Computed values

Q: What does B3LYP-D4/C-PCM with no outer waters give for [Ni(CH3O3S)(H2O)5]+ in water (octahedral, triplet, ligand bound by 1 sulfuryl O; ligand, in any protonation state: methanesulfonate)?
A: The bond length from Ni to the ligand's sulfuryl O is 2.088 Å, the minimum Ni–O(H2O) bond distance is 2.084 Å and the longest Ni–O(aqua) distance is 2.092 Å.